[DFT (PBEsol)] In₄AsPN₂ (space group P4̄2m, tetragonal): C44 = 38.14 GPa, VRH Poisson's ratio = 0.340, HV (empirical estimate) = 4.695 GPa, longitudinal wave velocity of the polycrystalline aggregate = 4.631 km s⁻¹, transverse sound velocity vt of the polycrystalline aggregate = 2.279 km s⁻¹, Debye temperature ΘD from the average sound velocity = 278.1 K
[DFT-LDA] ordered CdS₀.₅Te₀.₅ (space group R3m, rhombohedral): C44 = 13.02 GPa, VRH Poisson's ratio = 0.362, longitudinal wave velocity of the polycrystalline aggregate = 3.634 km s⁻¹, transverse sound velocity vt of the polycrystalline aggregate = 1.692 km s⁻¹, Debye temperature ΘD from the average sound velocity = 185.1 K